First-principles data

| Formula | Space group | Case | Theory | Remark | Result |
|---|---|---|---|---|---|
| cubic BN (F-43m) with a 6.25% C fraction on the B sublattice (5.3×10²¹ cm⁻³) | - | periodic array of neutral dopants, at the undoped r2SCAN lattice, site symmetry 3m, no spin-orbit coupling | r2SCAN | not checked against measurements; the valence band edge is ill-defined | mean energy of the minority-spin C p level in the conduction band (above the valence band edge) 5.50 eV; bottom of the minority-spin C p level in the conduction band (above the valence band edge) 4.77 eV; top of the minority-spin C p level in the conduction band (above the valence band edge) 5.77 eV; filling of the minority-spin C p level in the conduction band 0.0 %; share on C of the minority-spin C p level in the conduction band 42 % |
| silicon substituted for ruthenium at the coincidence-site-lattice (CSL) interface of RuAl(110) and Ti(0001) | - | one solute atom per 1.26 nm², matched at 10:18 surface cells, rotated by 5.3°, Ti strained by -2.2% and -4.2% | r2SCAN | this method missed its lab check; an idealized interface, with no sites tried inside the Ti; the conductor would break within itself first | Rice-Wang embrittlement energy per solute atom, signed negative for embrittlers and positive for cohesion enhancers, solute ending up on the RuAl fracture surface -1.45 eV; change in ideal work of separation per unit area on solute segregation, solute remaining on the RuAl surface -0.18 J m⁻² |
| bare Ir(111) surface | - | band of the Ir-Si stretch of Si bonded to three C and Ir (mixed with the skeletal bend at Si bonded to three C and Ir; one mode per cell) at the reacting site before the step SiMe3* → SiMe2* + Me* (earlier: SiMe3(NMe2) dissociates at its bond to NMe2), 1.0 nm² cell | PBEsol | - | mean bond length ⟨r⟩ of the stretching bonds 2.425 Å |
| the gas-phase protolysis NiCl2 + CH3SH → Ni(CH3S)Cl + HCl | - | - | ωB97X-D3(BJ) | - | internuclear separation of the reacting Ni–Cl bond in the first reactant 2.07 Å; Mayer bond order (MBO) of the reactive Ni–Cl bond in the first reactant 1.15; atomic charge of Ni in the first reactant from Hirshfeld population analysis 0.41 e; R_H–S (reacting bond in reactant 2) 1.34 Å; Mayer bond order in reactant 2 of the H–S bond involved in the reaction 0.98 |
| adsorbate-free Ge(100) with tilted dimers in a p(2×2) arrangement | - | band of the rock of CH2 bonded to C and N (mixed with the rock of CH3 bonded to C; the lower in wavenumber of 2 such; 4 modes per cell) at the reacting site after the step Hf(NEtMe)4 → Hf(NEtMe)3* + NEtMe*, 1.3 nm² cell | r2SCAN+rVV10 | the product may have lower forms | band composition (share of the assigned motion) 45 % |
| a single W adatom on Ta(110) with Pb in a quarter of its top layer | - | - | RPBE | not checked against measurements; the adatom is metastable, as it's lower once it enters or rearranges the surface; the added element's arrangement is assumed | lowest hopping diffusion barrier 1.436 eV |
| monoclinic hafnium(IV) oxide | P21/c, #14 | C–Nb defect pair (C(O)–Nb(Hf)), in its lowest form at each charge | DD-r2SCAN | not checked against measurements | E(1-/2-) - E_VBM 5.42 eV; rate of change with pressure of E_T − E_V for the (-1/-2) level 31 meV/GPa; pressure coefficient of the (-1/-2) transition level relative to the conduction band, as depth below the CBM -23 meV/GPa |
| ZrO2 (amorphous) | - | reaction Zr-O + CH3OH → Zr-OCH3 + H-O of one molecule with one Zr-O bond, at one 2.38 Å bond picked as typical, with the attacked Zr bonded to 6 O, and the leaving O to 4 Zr at angles of 86°, 92° and 92° to the bond, in the product | r2SCAN+rVV10 | a learned potential made the glass; other bonds change too; the molecule splits at another bond first | q_Bader(attacked Zr) 2.64 e; net Bader charge on the departing O -1.31 e; Bader charge of the oxygen from the molecule -1.24 e; Bader effective charge of the H atom that undergoes transfer 0.58 e |
| Ru(acac)2(CO)2 adsorbed on Ru(10-15) precovered with 10.6 B per nm² | - | 1.69 nm² cell, acac: acetylacetonate | optB88-vdW//rev-vdW-DF2 | the same calculation in rev-vdW-DF2 missed its lab check on clean surfaces; the surface itself rearranges; the search may have missed a lower arrangement of the layer | ΔE_ads (negative for stable adsorption) -2.86 eV |
| 2H-aluminium nitride | - | Hf–vacancy defect pair (Hf(Al)–V(N)), charge -2, atom: Hf with 4 N at 2.13 to 2.94 Å and 3 Al at 2.70 to 2.76 Å, part of the defect | r2SCAN ΔSCF | such values missed their lab check, which had only other elements; the frozen core may make Hf's shifts 10 to 20% too large | ΔE_B(Hf 4f) relative to Hf_Al (q = +1) -3.69 eV; Hf 4f BE shift due to initial-state effects, relative to the Hf-on-Al defect at q = +1 -3.06 eV; final-state screening term in ΔE_B(Hf 4f) relative to Hf_Al(q = +1) -0.63 eV |
| V_O near the Al2SiO5/GaN(0001) interface | - | 0.8 Å into the amorphous Al2SiO5 from interface 1, the Ga face, (0001), of GaN against Al2SiO5, total charge 0, reaction: the O vacancy + H2 → 2 H on its cations | RPBE | one path at one site in one model; not checked against measurements | reverse activation energy 1.22 eV |
| pristine Mo(110) | - | C atom (bonded to O and 2 C, and to Mo of the surface; C-O 1.40 Å, C-C 1.46 to 1.51 Å, C-surface Mo 2.22 Å; one of 2 alike) of intact adsorbed Ru(acac)3, coverage 0.65 per nm² | r2SCAN ΔSCF on r2SCAN+rVV10 geometries | its lab check passed, but had no case like this; partly dissociated, with a bond stretched by over 18%; at best metastable, as a reacted form is lower | E_B(C 1s) (E_F = 0, calibrated to one experimental line) 285.21 eV |
| reaction Ni(iPr-dad)2(g) + 4 H2(g) → Ni(s) + 2 CH3CHCH2(g) + 4 HCN(g) + 6 CH4(g) | - | iPr-dad: 1,4-diisopropyl-1,4-diazabutadiene | optB88-vdW//rev-vdW-DF2 | this method missed its lab check, putting depositions too far uphill | reaction energy (electronic) 2.58 eV; free energy change of the reaction at 200 °C, 1 bar of each gas -3.59 eV; free energy change of the reaction at 300 °C, 1 bar of each gas -4.83 eV; free energy change of the reaction at 400 °C, 1 bar of each gas -6.05 eV |
| the reaction Ti(CH3)Cl3(g) + 2 SiH3Cl(g) → TiSi2(s) + CH4(g) + 5 HCl(g) | - | - | optB88-vdW//rev-vdW-DF2 | this method missed its lab check, putting depositions too far uphill | reaction energy (electronic) 3.05 eV; free energy change of the reaction at 200 °C, 1 bar of each gas 1.55 eV; free energy change of the reaction at 300 °C, 1 bar of each gas 1.24 eV; free energy change of the reaction at 400 °C, 1 bar of each gas 0.92 eV |
| a parallel bilayer of WSi2N4 sliding from AbBcBbA BcCaCcB to AbBcBbA CaAbAaC stacking | - | at +2% biaxial strain, sites lettered from the bottom, anions in capitals | HSE06-D3(BJ) on r2SCAN+rVV10 geometries | not checked against measurements | change in the electrostatic potential jump, upper minus lower vacuum -320.0 mV; 2D switchable OOP polarization (half the absolute change in dipole moment per area) 1.417 pC/m |
| Y2O3 (amorphous) | - | reaction Y-O + HCl → Y-Cl + H-O of one molecule with one Y-O bond, at one 2.16 Å bond picked as typical, with the attacked Y bonded to 5 O, and the leaving O to 4 Y at angles of 103°, 116° and 137° to the bond, in the product | r2SCAN+rVV10 | a learned potential made the glass; other bonds change too; the molecule falls apart with no barrier; the attacked bond doesn't fully break | q_Bader(attacked Y) 2.14 e; net Bader charge on the departing O -1.38 e; Bader charge of the chlorine from the molecule -0.79 e; Bader effective charge of the H atom that undergoes transfer 0.56 e |
| an O vacancy with added H near the interface of Al2O3 on GaN(0001) | - | 4.8 Å into the amorphous Al2O3 from interface 1, the Ga face, (0001), of GaN against Al2O3 | HSE06 | one site in one model; includes a wider rearrangement of the stack; the defect moves or rebonds away from this site; a lower structure may be missing; the passivant doesn't stay bonded at the defect; not checked against measurements | binding energy of H relative to an interstitial H 5.1 Å into the amorphous Al2O3, E_F at the valence-band maximum of GaN (positive = bound) -1.38 eV; H dissociation energy to an interstitial site 5.1 Å into a-Al2O3, midgap E_F of GaN (positive if bound) -1.38 eV |
| zinc blende gallium monoarsenide | F-43m, #216 | C–Ga defect pair (C(As)–Ga(As)), charge -1, Cs symmetry, atom: the defect's C, with 4 Ga as neighbours | r2SCAN | the structure may be metastable in r2SCAN; a nearby empty level may soften the modes too much; may depend on the cell's size and k-points | Einstein frequency along the stiffest axis (all other atoms fixed) 568 cm⁻¹; single-atom vibrational frequency along the axis of intermediate stiffness with all other atoms frozen 546 cm⁻¹; single-atom vibrational frequency in the softest direction with all other atoms frozen 541 cm⁻¹ |
| theta-aluminum(III) oxide | - | F–N defect pair (F(O)–N(O)), charge +1, spin 1/2, on the O site with 3 Al at a mean 1.83 Å and the O site with 3 Al at a mean 1.79 Å, about C1 symmetry, nucleus: F with 2 Al at 1.80 to 2.09 Å, part of the defect, 2.79 Å from the atom with the most spin | DD-PBE0 on HSE06 geometries | - | a_iso(¹⁹F) 6.97 MHz; ¹⁹F dipolar hyperfine coupling T (A∥ = A_iso + 2T) 7.57 MHz; Voronoi spin population of the atom 0.003 electrons |
| amorphous Ga2O3 | - | Ga atom (bonded to 5 O; 3.82 Å from the defect) at interstitial H (charge -1; as H on metal; nearest metals Ga at 1.6 Å, Ga at 2.5 Å, Ga at 3.0 Å, Ga at 3.2 Å and Ga at 3.3 Å) | r2SCAN | not checked against measurements; a learned potential made the glass; usually not the lowest form at this charge; includes a lasting rearrangement of the glass; without the cell's charged background, about 0.2 eV higher per unit of positive charge; with the core hole its sign may differ | initial-state gallium 1s core-electron binding energy minus its mean value in the film without defects -0.19 eV; initial-state Ga 1s core-level shift (CLS) from the same atom's binding energy in the pristine structure -0.16 eV |
| dissociation step *CHCHCCCH → *C2H2 + *CHCC on the (110) facet of CoSi2 terminated by both Co and Si | - | - | RPBE//rev-vdW-DF2 | the surface itself rearranges | forward barrier E_a,fwd, referenced to the adsorbed reactant 1.56 eV |
| reaction SiH3Cl* → SiH3* + Cl* on Ni-terminated δ-Ni2Si(100) (axes b < a < c) precovered with 13.4 Si per nm² | - | 1.05 nm² cell | RPBE//rev-vdW-DF2 | the reactant is unbound in this method, so this means little | forward barrier E_a,fwd, referenced to the adsorbed reactant 0.71 eV |
| 4H-SiC | P63mc | Al on Si's site next to interstitial O, 4H polytype, charge +1, on the Si site with 4 C at 1.88 to 1.89 Å and the C site with 4 Si at 1.88 to 1.90 Å | r2SCAN | - | Si Bader charge averaged over 2 atoms located 3.0 Å from the center of the defect 2.75 e; C Bader charge averaged over 2 atoms located 3.3 Å from the center of the defect -2.72 e; Si Bader charge averaged over 2 atoms located 3.6 Å from the center of the defect 2.75 e; C Bader charge averaged over 2 atoms located 3.7 Å from the center of the defect -2.74 e; Bader charge on a single Si atom at 3.8 Å from the defect centre 2.70 e; C Bader charge averaged over 2 atoms located 4.3 Å from the center of the defect -2.67 e |
| gas-phase proton-transfer reaction InClI2 + HI → InI3 + HCl | - | - | transition-state theory with Eckart tunneling on PW6B95-D3(BJ)//ωB97X-D3(BJ) | the same calculation in ωB97M-V missed its lab check on rates; overstated, as the saddle lies below the reactants | log10 of the high-pressure-limit rate constant (cm³ molecule⁻¹ s⁻¹) at 100 °C -12.1; log10 of the high-pressure-limit rate constant (cm³ molecule⁻¹ s⁻¹) at 200 °C -12.4; log10 of the high-pressure-limit rate constant (cm³ molecule⁻¹ s⁻¹) at 300 °C -12.6; log10 of the high-pressure-limit rate constant (cm³ molecule⁻¹ s⁻¹) at 400 °C -12.7 |